First-principles data

DFT-PBEsol predicts that orthorhombic ordered CsCuS₀.₅Se₀.₅ [Amm2, no. 38] has an electron effective mass of 0.35 m_e.

PET-MAD-S 1.6 (machine-learned potential) predicts that monoclinic PbZn₄Te₃Se₂ [C2/m, no. 12] has a lowest zone-center optical phonon frequency (negative if imaginary) of -80.36 cm⁻¹.

PET-OMat-S+D3(BJ) (machine-learned potential) gives Mg2HgZn2Se5 [R3m] a Voigt–Reuss–Hill shear modulus of 17.05 GPa, a Young's modulus (Voigt–Reuss–Hill average) of 46.21 GPa, an elastic tensor component C11 of 80.02 GPa, an elastic tensor component C12 of 39.00 GPa, an elastic tensor component C13 of 37.02 GPa and an elastic tensor component C33 of 91.98 GPa.

DFT-PBEsol gives ThCr2Si2-type LaCo₂P₂ (at 6 GPa) a cell volume per atom of 15 Å³ per atom.

RS-DDH predicts that rhombohedral F [R-3m, no. 166] (at 3 GPa) has a computed direct band gap of 9.124 eV.

DFT (LDA) gives Fe2Co [I4/mmm] (at 16 GPa) a magnetization M of 2.2 μ_B/atom.

rVV10 gives trigonal VReS₃Se [P3m1, no. 156] a lowest zone-center optical phonon frequency (negative if imaginary) of 33.34 cm⁻¹.

hybrid DFT (HSE06) predicts that tetragonal Ba₂OPo [P4/nmm, no. 129] has an elastic tensor component C13 of 12.42 GPa, an elastic tensor component C33 of 64.22 GPa, an elastic tensor component C44 of 10.55 GPa, a Hill-averaged Poisson ratio of 0.299, a longitudinal acoustic velocity (polycrystalline average) of 3.016 km s⁻¹ and a transverse wave speed cT in a polycrystalline solid of 1.614 km s⁻¹.

hybrid DFT (HSE06) gives trigonal AgAlS₂ [P3m1, no. 156] (biaxially strained by -0.75% in the (11-20) plane) a computed band gap of 2.9 eV. Experiment gives unstrained AgAlS2 (chalcopyrite, I-42d) a band gap of 3.13 eV.

DFT (LDA) gives cubic TiWCr₂ [Fm-3m, no. 225] an elastic tensor component C44 of 55.64 GPa, a Hill-averaged Poisson ratio of 0.361, a longitudinal acoustic velocity (polycrystalline average) of 5.765 km s⁻¹, a transverse wave speed cT in a polycrystalline solid of 2.692 km s⁻¹ and a Debye temperature ΘD from the average sound velocity of 384.0 K.

rVV10 gives HfTi4S10 [C2/m] (+1.6% biaxial strain in the (001) plane) a lowest zone-center optical phonon frequency (negative if imaginary) of -80.88 cm⁻¹.

DFT-PBEsol predicts that tetragonal Ir₂ZnSi [P4/mmm, no. 123] has a cell volume per atom of 13 Å³ per atom.

DFT (LDA) gives cubic Cs₂ScO₆Cl [Fm-3m, no. 225] a cell volume per atom of 13 Å³ per atom.

HSE06+D3(BJ) gives trigonal Hf₂TiSe₃Te₃ [P3m1, no. 156] (at 1 GPa) a computed band gap of 0.0 eV.

DFT-PBEsol gives PtPbSe [Pca21] (remark: without LO-TO splitting) a highest optical phonon frequency at Γ of 207 cm⁻¹.

optB86b-vdW gives rhombohedral In₂Ga₂Al₃P₇ [R3m, no. 160] a computed direct band gap of 1.042 eV.

PET-OMat-S (machine-learned potential) predicts that tetragonal HfCdGa₂ [P4/mmm, no. 123] has an elastic tensor component C44 of 37.60 GPa, a Hill-averaged Poisson ratio of 0.309, a longitudinal acoustic velocity (polycrystalline average) of 3.872 km s⁻¹, a transverse wave speed cT in a polycrystalline solid of 2.034 km s⁻¹ and a Debye temperature ΘD from the average sound velocity of 256.0 K.

DFT (r2SCAN) predicts that tetragonal SrMg₂Sn₂ [I4/mmm, no. 139] (uniaxially strained by +2.4% along [110]) has a computed band gap of 0.0 eV.

hybrid DFT (HSE06) gives tetragonal MgAuZn₂Se₄ [I-42m, no. 121] (biaxially strained by +2.4% in the (001) plane) a computed band gap of 0.0 eV.

rMS-RPBEl predicts that orthorhombic ordered Ba₀.₂₅Sr₀.₇₅S₀.₂₅Se₀.₇₅ [Pmmm, no. 47] has a cell volume per atom of 33 Å³ per atom.

SCAN predicts that tetragonal LiSrAs [P4/nmm, no. 129] has a computed band gap of 1.2 eV.

r²SCAN+D4 gives orthorhombic BiPO₄ [Cmcm, no. 63] (at 8 GPa) a static dielectric constant of 25.

r²SCAN+D3(BJ) predicts that monoclinic Bi₂Sn₂O₇ [C2/m, no. 12] (at 12 GPa) has a lowest zone-center optical phonon frequency (negative if imaginary) of 71.86 cm⁻¹, an average high-frequency dielectric constant of 5.416 and a n∞ (orientational average) of 2.327.

DFT (r2SCAN) gives tetragonal Ga₂SiTe [I-42d, no. 122] an a-axis length of 5.908 Å, a cell parameter along the c axis of 11.83 Å, a mass per unit volume of 4.749 g/cm3, an avg. NN distance rNN of 2.485 Å, a d_min(Ga–first shell) of 2.400 Å and a largest Ga–ligand distance in the first coordination shell of 2.400 Å.

DFT-PBEsol predicts that monoclinic BeZn₅S₄Te₂ [Cm, no. 8] has an enthalpy of formation of -0.6 eV/atom.

DFT-PBEsol predicts that wurtzite GaN (biaxially strained by +2% in the (10-10) plane) has a static dielectric constant of 11. Experiment gives unstrained GaN (hexagonal, P63mc) a static permittivity of 9 (298 K).

AM05 gives Pb4HgS3Se2 [R3m] a hole effective mass (harmonic mean over directions) of 0.378 m_e.

TPSS predicts that tetragonal YScIn₂N₄ [I-4m2, no. 119] (biaxially strained by +1.5% in the (001) plane) has a computed direct band gap of 1.400 eV.

DFT-PBEsol gives trigonal ZnNbF₆ [P312, no. 149] (biaxially strained by +0.8% in the (0001) plane) (remark: without LO-TO splitting) a highest optical phonon frequency at Γ of 595 cm⁻¹.

OFR2 predicts that MnP-type IrSi has an electronic DOS in a window of about ±0.4 eV centered on the Fermi energy of 0.433 states/eV per atom.

DFT (r2SCAN) gives RbKLi2Se2 [P4mm] (+3% biaxial strain in the (110) plane, other dimensions held) an avg. NN distance rNN of 2.930 Å, a d_min(Rb–first shell) of 3.454 Å and a largest Rb–ligand distance in the first coordination shell of 3.596 Å.

HSEsol gives trigonal TiNb₂MoN₄ [P3m1, no. 156] a computed band gap of 0.0 eV.